DFT results

compound	case	method	remark	result
reaction [Sn(C2H6O7P2)(OH)(H2O)]⁻(aq) ⇌ [Sn(C2H4O7P2)(H2O)2]²⁻(aq) + H⁺(aq)	ligand, in any protonation state: 1-hydroxyethane-1,1-diphosphonate	PBE0-D3(BJ)/SMD//B3LYP-D4 with no outer waters and a literature proton hydration energy	the same calculation in ωB97M-V/SMD missed its lab check; the method's mean absolute error on like measurements is 4.1 log units	pKa at 25 °C 9.6
acid dissociation [GaF3(H2O)3] ⇌ [GaF3(OH)(H2O)2]⁻ + H⁺ in water	-	PBE0-D3(BJ)/SMD//B3LYP-D4 with 12 explicit outer waters	the same calculation in ωB97M-V/SMD missed its lab check; the method's mean absolute error on like measurements is 2.2 log units	pKa at 25 °C 5.9
the aqueous equilibrium [Cd(C2H6O7P2)(H2O)4] ⇌ [Cd(C2H5O7P2)(H2O)4]⁻ + H⁺	ligand, in any protonation state: 1-hydroxyethane-1,1-diphosphonate	ωB97M-V/SMD//B3LYP-D4 with no outer waters and a literature proton hydration energy	this method missed its lab check; the method's mean absolute error on like measurements is 4.1 log units	pKa at 25 °C 5.3; standard Gibbs energy of reaction at 25 °C 30.4 kJ/mol
the aqueous equilibrium [Co(C2H3N3)2(H2O)4]²⁺ ⇌ [Co(C2H2N3)(C2H3N3)(H2O)4]⁺ + H⁺	ligand, in any protonation state: 1,2,4-triazole	PBE0-D3(BJ)/SMD//B3LYP-D4 with no outer waters and a literature proton hydration energy	the same calculation in ωB97M-V/SMD missed its lab check; the method's mean absolute error on like measurements is 4.1 log units	pKa at 25 °C 7.2